{"compound": "cubic diamond (C)", "system": "Li_C center, charge +1, spin 1, about C3v symmetry, nucleus: C with 4 C at 1.54 to 1.55 Å, 2.36 Å from the atom with the most spin, mean of 3 alike", "method": "HSE06", "remark": "may be spin-contaminated", "¹³C Fermi contact term a [MHz]": 14.1, "axial component b of the carbon-13 hyperfine tensor (A∥ = a + 2b) [MHz]": 2.88, "net spin within the atom's Voronoi cell [electrons]": 0.041, "local s-channel spin population (PAW-sphere projection) [electrons]": 0.005, "integrated p spin density inside the atomic PAW sphere [electrons]": 0.027}